DFT results

Calculations on the band of the Si-H stretch of SiH2 bonded to Ge and Si (one mode per cell) at the reacting site after the step Si2H6(g) → Si2H5* + H* (at the two atoms of one dimer (bare Si and bare Ge)) on clean 2×1-reconstructed Si(001) surface (cell covering 2.4 square nanometres) with PBEsol (remark: the product may have lower forms) yield a harmonic frequency of 2122 cm⁻¹.

With rev-vdW-DF2, we obtain for the band of the bend of OH bonded to two Hf (the 3rd highest in wavenumber of 3 such; 2 modes per cell) at the reacting site after the step O-H* + SiMe3(NMe2) → O-SiMe3* + HNMe2 on hydroxylated monoclinic HfO2(001), with 7.6 bridging OH per nm² (1.1 nm² cell) (remark: such values missed their lab check in r2SCAN+rVV10; the product may have lower forms) a harmonic vibrational frequency (intensity-weighted average) of 721 cm⁻¹.

With HSE06 at r2SCAN's lattice, we obtain for the complex formed by a H interstitial defect and a H interstitial defect in cubic diamond (C) (charge 0, C3v symmetry, local vibrational mode: the 2nd highest of 3, shared by the defect's H and H) a harmonic vibrational frequency of 3715 cm⁻¹.

With rev-vdW-DF2, we obtain for the band of the bend of OH bonded to Hf and Si (one mode per cell) at the reacting site after the step Hf-O-H* + HfCl4 → Hf-O-HfCl3* + HCl (earlier: HfCl4 binds at O-H and loses Cl as HCl, then H2O replaces the grafted group's Cl with OH, releasing HCl (three times)) on Q³ α-cristobalite SiO2(101) surface (4.9 SiOH nm⁻²) (cell covering 1.6 square nanometres) (remark: such values missed their lab check in r2SCAN+rVV10; the product may have lower forms) a harmonic frequency of 1094 cm⁻¹.

Calculations on the band of the scissor of NH2 bonded to Al (6 modes per cell) at the reacting site before the step N-H* + HfCl4 → N-HfCl3* + HCl on AlN(10-10) fully covered with Al–NH2 and N–H groups (one adsorbate per top-layer Al or N) (cell covering 0.9 square nanometres) with PBEsol yield a harmonic vibrational frequency (intensity-weighted average) of 1489 cm⁻¹.

Calculations on the complex formed by a N substitutional on O and a missing Ga atom in beta-Ga2O3 (space group C2/m) (charge +4, at a 4-fold site of Ga and a 4-fold site of O, C1 but nearly Cs symmetry, local vibrational mode: the 3rd highest of 3, mostly of atoms other than the defect's N) with PBEsol at r2SCAN's lattice (remark: its lab check passed, but had no case like this) yield a harmonic vibrational frequency of 1066 cm⁻¹.

Calculations on the band of the O-H stretch of OH bonded to two Al (the lower in wavenumber of 2 such; one mode per cell) at the reacting site before the step O-H* + SiH2Cl2 → O-SiH2Cl* + HCl on hydroxyl-covered (0001) face of alpha-Al2O3 with 15.3 bridged OH groups/nm² (cell covering 1.4 square nanometres) with r2SCAN+rVV10 (remark: such values missed their lab check in r2SCAN+rVV10) yield a harmonic frequency of 3806 cm⁻¹, a fundamental frequency in the Morse oscillator model of 3619 cm⁻¹ and a harmonic wavenumber after deuteration (H → D) of 2769 cm⁻¹.

Calculations on gaseous RuOI⁻ (quintet, anion of: iodooxoruthenium) with ωB97X-D3(BJ) yield a harmonic wavenumber of normal mode 1 of 4 in order of increasing frequency of 90 cm⁻¹, a harmonic wavenumber of normal mode 2 of 4 in order of increasing frequency of 91 cm⁻¹, a harmonic wavenumber of normal mode 3 of 4 in order of increasing frequency of 176 cm⁻¹ and a harmonic wavenumber of normal mode 4 of 4 in order of increasing frequency of 851 cm⁻¹.

Calculations on the complex formed by a Ta substitutional on Zr and a H interstitial defect in monoclinic ZrO2 (charge 0, C1 symmetry, local vibrational mode: the 2nd highest of 3) with RPBE at r2SCAN's lattice yield a harmonic vibrational frequency of 1222 cm⁻¹.

Calculations on the band of the Si-C stretch of CH3 bonded to Si (mixed with the rock of CH3 bonded to Si; bend of NH bonded to two Si; one mode per cell) at the reacting site after the step N-H* + SiMe3Cl → N-SiMe3* + HCl on β-Si3N4(0001) with 6.0 NH2/nm² and 6.0 NH/nm² (cell covering 1.5 square nanometres) with PBEsol (remark: such values missed their lab check in r2SCAN+rVV10; the product may have lower forms; less sure, as it couples to atoms that were held) yield a harmonic frequency of 685 cm⁻¹.

With PBEsol, we obtain for the complex formed by a N substitutional on Se and a Ta substitutional on W in 2H-WSe2 (space group P6_3/mmc) (2H polytype, at the measured lattice, charge -1, Cs symmetry, local vibrational mode: the highest of 4) a harmonic vibrational frequency of 593 cm⁻¹.

Calculations on the band of the C-C stretch of CH bonded to C and Si (one mode per cell) at the reacting site after the step C2H2(g) → C2H2* (at the two atoms of one dimer (bare Si and bare Si)) on otherwise H-covered 3C-SiC(001)-2×1 (1.5 nm² cell) with PBEsol (remark: the product may have lower forms) yield a harmonic frequency of 1456 cm⁻¹.

With PBEsol at r2SCAN's lattice, we obtain for the complex formed by a Mg substitutional on Zn and a H interstitial defect in InGaZnO4 (space group P2/m) (Ga and Zn ordered in rows, charge +1, C1 symmetry, local vibrational mode: the 2nd highest of 3, a bend or wag of H across its bond to O) a harmonic vibrational frequency of 863 cm⁻¹.

With PBEsol, we obtain for the band of the rock of SiH3 bonded to Ge (2 modes per cell) at the reacting site after the step SiH4(g) → SiH3* + H* (at two bonded surface atoms (bare Ge and bare Ge)) on otherwise H-covered Ge(110) (1.4 nm² cell) (remark: the product may have lower forms) a harmonic vibrational frequency (intensity-weighted average) of 471 cm⁻¹.

With r2SCAN, we obtain for the complex formed by a B substitutional on Ga and a missing Ga atom in GaN (charge -3, C1 symmetry, local vibrational mode: the highest of 6 found about its light atoms, mainly a stretch of N-B) (remark: the defect has a further local mode, which wasn't calculated; further local modes may be missing) a harmonic vibrational frequency of 943 cm⁻¹, a harmonic local-mode frequency with boron-10 substituted for the defect's boron-11 atom of 966 cm⁻¹ and a harmonic wavenumber after ¹⁴N → ¹⁵N isotope substitution at an N site 1.51 Å from the defect B atom of 929 cm⁻¹.

With rev-vdW-DF2, we obtain for the band of the Si-O stretch of O bonded to Si and two Zn (one mode per cell) at the reacting site after the step O-H* + SiMe3(NMe2) → O-SiMe3* + HNMe2 on OH-terminated wurtzite ZnO(0001) (5.6 bridging OH nm⁻²) (cell covering 1.1 square nanometres) (remark: such values missed their lab check in r2SCAN+rVV10; the slab has an unscreened polarization field; the product may have lower forms) a harmonic frequency of 907 cm⁻¹.

Calculations on gaseous WBr2⁻ (sextet, anion of: tungsten dibromide) with ωB97X-D3(BJ) (remark: a ground state's spin is unsure) yield a harmonic wavenumber of normal mode 1 of 4 in order of increasing frequency of 39 cm⁻¹, a harmonic wavenumber of normal mode 2 of 4 in order of increasing frequency of 40 cm⁻¹, a harmonic wavenumber of normal mode 3 of 4 in order of increasing frequency of 187 cm⁻¹ and a harmonic wavenumber of normal mode 4 of 4 in order of increasing frequency of 226 cm⁻¹.

Calculations on the complex formed by a C substitutional on P and a H interstitial defect in InP (charge 0, C3v symmetry, local vibrational mode: the 2nd highest of 4, a bend or wag of H across its bond to C, 2-fold degenerate) with HSE06 at r2SCAN's lattice yield an ω_harm (64-site cell, 1 k-point) of 706 cm⁻¹.

Calculations on the complex formed by a C substitutional on O and a Ge substitutional on In in bixbyite In2O3 (space group Ia-3) (charge +3, C1 symmetry, local vibrational mode: the 2nd highest of 4, mainly a stretch of O-C) with HSE06 at r2SCAN's lattice (remark: its lab check passed, but had no case like this) yield a harmonic vibrational frequency of 1382 cm⁻¹.

Calculations on N on O's site in HfZrO4 (space group Pc) (polar orthorhombic phase, Hf and Zr in alternate (001) planes, charge +1, at a 3-fold site of O, C1 symmetry, local vibrational mode: the only one) with RPBE at r2SCAN's lattice (remark: its lab check passed, but had no case like this; may lie within the host's longitudinal optical band) yield a harmonic vibrational frequency of 779 cm⁻¹.

With ωB97X-D3(BJ), we obtain for gaseous RhFCl2 (name: dichlorofluororhodium) a harmonic wavenumber of normal mode 1 of 6 in order of increasing frequency of 123 cm⁻¹, a harmonic wavenumber of normal mode 2 of 6 in order of increasing frequency of 126 cm⁻¹, a harmonic wavenumber of normal mode 3 of 6 in order of increasing frequency of 167 cm⁻¹, a harmonic wavenumber of normal mode 4 of 6 in order of increasing frequency of 413 cm⁻¹, a harmonic wavenumber of normal mode 5 of 6 in order of increasing frequency of 420 cm⁻¹ and a harmonic wavenumber of normal mode 6 of 6 in order of increasing frequency of 663 cm⁻¹.

Calculations on gaseous TiH2F (name: fluorodihydridotitanium) with ωB97X-D3(BJ) yield a harmonic wavenumber of normal mode 1 of 6 in order of increasing frequency of 334 cm⁻¹, a harmonic wavenumber of normal mode 2 of 6 in order of increasing frequency of 374 cm⁻¹, a harmonic wavenumber of normal mode 3 of 6 in order of increasing frequency of 588 cm⁻¹, a harmonic wavenumber of normal mode 4 of 6 in order of increasing frequency of 781 cm⁻¹, a harmonic wavenumber of normal mode 5 of 6 in order of increasing frequency of 1677 cm⁻¹ and a harmonic wavenumber of normal mode 6 of 6 in order of increasing frequency of 1738 cm⁻¹.

With r2SCAN, we obtain for the complex formed by a Si substitutional on Ga and a H interstitial defect in CuAu-I ordered In0.5Ga0.5As (space group P-4m2) (In and Ga in alternate (001) planes (the real alloy is mostly random), charge 0, Cs symmetry, local vibrational mode: the 5th highest of 5, an asymmetric As-Si-As stretch) a harmonic vibrational frequency of 372 cm⁻¹ and a harmonic vibrational frequency with silicon-30 substituted for the defect's silicon-28 atom of 362 cm⁻¹.

With r2SCAN+rVV10, we obtain for the band of the wag of NH2 bonded to two Ru (one mode per cell) at the reacting site after the step NH3 → NH2* + H* (NH3 dissociates at a bond to H) on bare Ru(0001) (1.0 nm² cell) (remark: such values missed their lab check in r2SCAN+rVV10; the product may have lower forms) a harmonic frequency of 724 cm⁻¹ and a harmonic wavenumber after deuteration (H → D) of 562 cm⁻¹.

With ωB97X-D3(BJ), we obtain for gaseous GaFI⁺ (singlet, cation of: fluoroiodogallium) a harmonic wavenumber of normal mode 1 of 4 in order of increasing frequency of 124 cm⁻¹, a harmonic wavenumber of normal mode 2 of 4 in order of increasing frequency of 125 cm⁻¹, a harmonic wavenumber of normal mode 3 of 4 in order of increasing frequency of 296 cm⁻¹ and a harmonic wavenumber of normal mode 4 of 4 in order of increasing frequency of 822 cm⁻¹.

With ωB97X-D3(BJ), we obtain for gaseous C2F⁻ (singlet, anion of: fluoroethynyl radical) a harmonic wavenumber of normal mode 1 of 4 in order of increasing frequency of 336 cm⁻¹, a harmonic wavenumber of normal mode 2 of 4 in order of increasing frequency of 337 cm⁻¹, a harmonic wavenumber of normal mode 3 of 4 in order of increasing frequency of 941 cm⁻¹ and a harmonic wavenumber of normal mode 4 of 4 in order of increasing frequency of 2114 cm⁻¹.